formula, space group, case, measured, method, remark, result
alpha-Sn, -, at p = 2 GPa, "Sn (α, Fd-3m) at ambient pressure: band gap = 0.0 eV (0 K)", PBEsol, -, calculated band gap 0.0 eV
In₇PAs₅Sb, "R3m, No. 160", -, -, r²SCAN, -, energy of formation -0.3 eV/atom
RbCdIrBr₄Cl₂, "C2, No. 5", -, -, PBEsol, -, energy of formation -1.0 eV/atom
Nb, "Fddd, No. 70", at p = 9 GPa, -, HSE06, -, lowest optical phonon at the zone centre (negative if imaginary) 16.74 cm⁻¹
Mo₃Pt, "Pm3̄n, No. 223", at the lattice parameters of Nb₃Pt, "unstrained Mo3Pt (A15, Pm-3n): band gap = 0 eV (a metal, no gap)", r²SCAN, -, calculated band gap 0.0 eV
NbPt₄, "I4/m, No. 87", -, -, WC, -, calculated band gap 0.0 eV
Ca₂IrRhN₂, "Pmmm, No. 47", -, -, PBEsol, -, elastic Debye temperature 373.7 K
ZrNb, "P4/nmm, No. 129", -, -, PBEsol, doubtful, Drude plasma energy (along c) 5.091 eV
Li₂MgSiSe₄, "I4̄, No. 82", -, -, PBEsol, -, static permittivity 7
Ga4C3, R-3m, +0.8% biaxial strain in the (0001) plane, -, HSE06, -, volume 12 Å³/atom
HgSc₂Se₂Te₂, "C2, No. 5", "+3% (001) biaxial strain, out-of-plane dimension fixed", -, HSE06, -, calculated smallest direct gap 2.050 eV
ordered In₀.₂₅Al₀.₇₅P, "Pm, No. 6", -, -, PBEsol, doubtful, mean electron mass 0.32 m_e
Ta₂NbMo₂Rh, "I4/mmm, No. 139", -, -, r²SCAN, -, density of states within about 0.4 eV of the Fermi level 0.630 states/eV per atom; highest zone-centre vibration of the computed cell 263.8 cm⁻¹; energy of mixing from Ta3Mo2Rh and Nb3Mo2Rh in the P4/mmm structure 0.893 meV/atom
CaCu2SiS4, I-42m, -, -, PBEsol, -, energy of formation -0.9 eV/atom
Ra4Sr2Se5S, C2/m, -, -, PBEsol, -, bulk modulus 40 GPa
MgGaBi, F-43m, -, -, WC, -, energy of formation 0.0 eV/atom
AgAuSn₈, "C222, No. 21", -, -, r²SCAN, -, density 8.127 g/cm³; mean distance to the nearest neighbour 2.897 Å; lattice constant a 6.478 Å; lattice constant b 12.15 Å; lattice constant c 6.512 Å; mean distance from Au to its 8 nearest neighbours 2.896 Å
BaBiAsO₆, "P312, No. 149", -, -, r²SCAN, without LO-TO splitting, top optical phonon 658 cm-1
CuAl₄, "R3̄m, No. 166", -, -, PBEsol, -, bulk modulus 95 GPa
CuAlI₄, "I4̄, No. 82", -, -, PET-OMAD-S+D3(BJ) (machine-learned potential), -, elastic constant C44 17.24 GPa; Poisson's ratio (Hill average) 0.252; longitudinal speed of sound in a polycrystal 2.490 km/s; transverse speed of sound in a polycrystal 1.433 km/s; elastic Debye temperature 149.9 K
ordered Ge₀.₇₅Si₀.₂₅, "Pmma, No. 51", "+3% (010) biaxial strain, out-of-plane dimension fixed", -, r²SCAN, doubtful: the gap is so narrow that the bands may be crossed or inverted, calculated smallest direct gap 0.426 eV
In₅Ga₂P₃As₄, "R3m, No. 160", -, -, PET-OMAD-S (machine-learned potential), without LO-TO splitting, top optical phonon 344 cm-1
TiW₂C₂, "Immm, No. 71", -, -, HSE12s+SOC, -, calculated band gap 0.0 eV
AlIn₃AsSb₃, "Cm, No. 8", -, -, PET-OMat-S (machine-learned potential), -, volume 33 Å³/atom
Zr₃O₂S, "P6₃/mmc, No. 194", at the lattice parameters of Zr₃C₂S, -, HSE06, -, density of states within about 0.4 eV of the Fermi level 0.461 states/eV per atom
C, Fd-3m, -, "band gap = 5.3 eV (diamond, 298 K)", HSE12+SOC, -, calculated band gap 5.7 eV
Cs₂AgAs, "Cmcm, No. 63", "+4.5% (001) biaxial strain, out-of-plane dimension fixed", -, r2SCAN+D4, -, calculated band gap 1.3 eV
SrFe₂SiP, "I4mm, No. 107", -, -, HSE06, -, calculated band gap 0.0 eV
Ga₂MoWO₈F₂, "P4̄m2, No. 115", uniaxial strain ∥ [100]: +1.6%, -, r²SCAN, -, lowest optical phonon at the zone centre (negative if imaginary) -62.46 cm⁻¹
BaBi, "P6̄m2, No. 187", -, -, SG4, -, shear modulus (Hill average) 13.25 GPa; Young's modulus (Hill average) 34.38 GPa; elastic constant C11 44.11 GPa; elastic constant C12 28.00 GPa; elastic constant C13 13.88 GPa; elastic constant C33 54.83 GPa
In₃AlAs₂Sb₂, "P3m1, No. 156", at p = 2 GPa, -, r²SCAN, -, lowest optical phonon at the zone centre (negative if imaginary) 25.44 cm⁻¹
CsPSSe₂, "Immm, No. 71", -, -, PBEsol, -, shear modulus (Hill average) 4.91 GPa; Young's modulus (Hill average) 12.36 GPa; Poisson's ratio (Hill average) 0.258; longitudinal speed of sound in a polycrystal 2.019 km/s; transverse speed of sound in a polycrystal 1.153 km/s